DFT results

Ti5TaB3 (C2/m) was studied in r2SCAN meta-GGA, where its magnetization M equals 0.00 μB per atom. Within r2SCAN meta-GGA, Ga2Si2O7 (C2/m) is found to have a magnetization M of 0.00 μB per atom. Within r2SCAN meta-GGA, HfVGe (I4/mmm) is found to have a magnetization M of 0.00 μB per atom. ordered Hf3Ge0.125Si0.875O8 (P-42m) was studied in r2SCAN meta-GGA, where its magnetization M equals 0.00 μB per atom. Within HSE06 hybrid DFT, CdAlBiTe (R3m) is found to have a magnetization M of 0.00 μB per atom. Within r2SCAN+rVV10, Aurivillius-phase Bi2W2O9 (Pbcn) is found to have a magnetization M of 0.00 μB per atom. BiSc31O32(O2)16 (Cm) was studied in r2SCAN meta-GGA, where its magnetization M equals 0.00 μB per atom. AgHg2 (I4/mcm) was studied in r2SCAN+rVV10, where its magnetization M equals 0.00 μB per atom. Within r2SCAN+rVV10, NiBi3 (Pnma) is found to have a magnetization M of 0.00 μB per atom. Ba2YBiO6 (R-3) was studied in r2SCAN meta-GGA, where its magnetization M equals 0.00 μB per atom. Ac2Sb3O9H3 (Pnma) was studied in r2SCAN meta-GGA, where its magnetization M equals 0.00 μB per atom. Within r2SCAN+U, NaNdFeWO6 (P21) (remark: 4f moments left out) is found to have a magnetization M of 0.00 μB per atom. Ca2P2S6 (P21/c) was studied in r2SCAN meta-GGA, where its magnetization M equals 0.00 μB per atom. Within r2SCANh, LuBi7Ge6O24 (R3) is found to have a magnetization M of 0.00 μB per atom. Within r2SCAN meta-GGA, IrPt5 (C2/m) is found to have a magnetization M of 0.00 μB per atom. SrAg8Al4 (I4/mmm) was studied in r2SCAN meta-GGA, where its magnetization M equals 0.00 μB per atom. Within r2SCAN+U, Cs2NiO2 (I4/mmm) is found to have a magnetization M of 0.00 μB per atom. Within HSE06 hybrid DFT, Ni2TiO4 (Fd-3m) (remark: the magnetic order is undecided) is found to have a magnetization M of 0.57 μB per atom. Within r2SCAN meta-GGA, Sc8N7 (Fm-3m) is found to have a magnetization M of 0.00 μB per atom. Fe7Ni2 (P-3m1) was studied in r2SCAN meta-GGA, where its magnetization M equals 2.38 μB per atom. Within r2SCAN+rVV10, Hg3In2Se6 (C2) is found to have a magnetization M of 0.00 μB per atom. Within r2SCAN meta-GGA, Cu72AuSi23 (P-6m2) is found to have a magnetization M of 0.00 μB per atom. Within r2SCAN+rVV10, ThSc2Co (Pnma) is found to have a magnetization M of 0.00 μB per atom. Within DFT (PBEsol), beta-Nb2C (P-31m) is found to have a magnetization M of 0.00 μB per atom.